First-principles data

C6H18Cr2N12 (R-3), -1.6% uniaxial strain along [1-100] by r2SCAN+rVV10 => lattice constant c 10.80 Å, mass density 1.594 g/cm³, mean nearest-neighbor separation 1.121 Å, minimum distance from C to its nearest neighbors 1.163 Å, d_max from C to its first coordination shell 1.164 Å, average lateral strain 0.455 %
WMnSr₂O₆ (P2₁/c), +2.4% biaxial strain parallel to (100) by hybrid DFT (HSE06) (remark: not the ground state) => d_max from W to its first coordination shell 1.927 Å, strain along the (100) plane normal -1.772 %
MnFe11Ir4 (Pm-3m), -1.6% biaxial strain in the (001) plane by DFT (PBEsol) => volume per atom 12.0 A^3/atom
LiHg2TlTe4 (P1) by DFT (r2SCAN) (remark: doubtful: it includes the strain energy of another functional's geometry) => heat of formation -0.39 eV per atom
InHfTi (P4/nmm) by SG4 => volume per atom 20.8 A^3/atom
Cu₃Bi₂YO₆ (C2/m) by MN12-SX => calculated E_g 2.84 eV
Ru3Cu2Co2 (C2/m) by DFT (PBEsol) => volume per atom 12.1 A^3/atom
CdRb₂SiTe₄ (I4̄2m) by hybrid DFT (HSE06) => volume per atom 36.4 A^3/atom
PbSi₅C₃Ge₃ (P3m1) by DFT (r2SCAN) => volume per atom 16.0 A^3/atom
IrFe₃ (P4/mmm) by DFT (LDA) => volume per atom 11.8 A^3/atom
CaBiSe2F (P4/nmm) by SevenNet-l3i5 (machine-learned potential) => elastic modulus C44 8.82 GPa, Voigt-Reuss-Hill Poisson ratio ν_VRH 0.332, longitudinal wave velocity of the polycrystalline aggregate 3.448 km/s, aggregate shear-wave velocity V_S 1.728 km/s, Θ_D (elastic) 199.0 K
Zn₄Cd₂S₅Te (P3), -4.5% biaxial strain parallel to (0001) by PET-OMat-S (machine-learned potential) => strain energy E_s 36.28 meV/atom, average in-plane normal stress (+ tensile, − compressive) -5.771 GPa
Au5CoCu4Bi2 (Cm) by DFT (PBEsol) (remark: not the ground state) => average distance from the Au site to the atoms in its nearest-neighbour shell 2.824 Å
Mg₂SiS₄ (P3̄m1), uniaxial strain ∥ [112̄0]: -2% by PBE0 => calculated direct band gap 4.134 eV
SrMg2AlGe (I4mm) by PET-MAD-S 1.6 (machine-learned potential) => volume per atom 24.4 A^3/atom
AlZn₂Au₄ (I4/mmm), under biaxial strain of +2.4% in the (001) plane, other dimensions fixed by DFT (PBEsol) => electronic density of states near the Fermi level (within about 0.2 eV) 0.300 states/eV per atom, average in-plane normal stress (+ tensile, − compressive) 5.706 GPa
C₁₀H₂₄Cu₂N₄O₈ (P1̄) by PET-OMat-S+D3(BJ) (machine-learned potential) (remark: not the ground state) => lowest Γ-point phonon frequency excluding acoustic modes (imaginary reported as negative) 34.16 1/cm
AlSc₂YN₄ (C2/m), +2% biaxial strain parallel to (010) by DFT (r2SCAN) => volume per atom 12.0 A^3/atom
V₂MgSe₄ (C2/m) by PET-OMat-S (machine-learned potential) => volume per atom 19.5 A^3/atom
ordered Cd₀.₅Zn₀.₅S (Pna2₁) by PET-MAD-S 1.6 (machine-learned potential) => volume per atom 22.3 A^3/atom
Rh₆W₇ (R3̄m) by SevenNet-0 (machine-learned potential) => volume per atom 15.6 A^3/atom
AlCo₃Rh₃Ta (Amm2) by MACE-MPA-0 (machine-learned potential) => lowest Γ-point phonon frequency excluding acoustic modes (imaginary reported as negative) 80.92 1/cm
CoRu₃Sc₂ (R3̄m), uniaxial strain ∥ [0001]: +2% by DFT (PBEsol) => lattice constant a 5.040 Å, lattice constant c 12.49 Å, mass density 8.196 g/cm³, mean nearest-neighbor separation 2.669 Å, minimum distance from Sc to its nearest neighbors 2.958 Å, d_max from Sc to its first coordination shell 3.102 Å
C₇H₇ClO₄ (P1̄), under biaxial strain of +4.5% in the (010) plane, other dimensions fixed by DSH => calculated direct band gap 6.044 eV
BCl₃ (P6₃/m), under 8 GPa pressure by PBEsol+D3 => G_H 25.01 GPa, modulus of elasticity (Hill average) 64.72 GPa, elastic modulus C11 105.5 GPa, elastic modulus C12 31.65 GPa, elastic modulus C13 29.42 GPa
Pb2SSe (P3m1) by DFT (LDA) => average electron effective mass 0.34 m₀
C₆H₈N₂ (P2₁/c), under 6 GPa pressure by DSH => calculated E_g 5.04 eV
AlRu₅Mo₄ (P4/mmm) by PET-OMat-S (machine-learned potential) => lowest Γ-point phonon frequency excluding acoustic modes (imaginary reported as negative) 63.40 1/cm
Sn₇S₆Se (R3̄) by DFT (r2SCAN) => mass density 5.256 g/cm³, mean nearest-neighbor separation 2.854 Å, lattice constant a 10.91 Å, lattice constant c 10.13 Å, average nearest-neighbor distance at the 6-coordinate Sn site 2.920 Å
Ag5PO4F2 (Amm2), -3% uniaxial strain along [100] by DFT (PBEsol) => strain energy E_s 2.967 meV/atom, tension-positive uniaxial stress -2.446 GPa
PbCaK₂I₆ (Fm3̄m) by hybrid DFT (HSE06) => calculated direct band gap 3.889 eV, hole effective mass (harmonic mean over directions) 1.080 m₀
ordered Sn₀.₄₃₇₅Ge₀.₄₃₇₅Si₀.₁₂₅ (P3m1), -3% biaxial strain parallel to (101̄0) by DFT (r2SCAN) => volume per atom 26.4 A^3/atom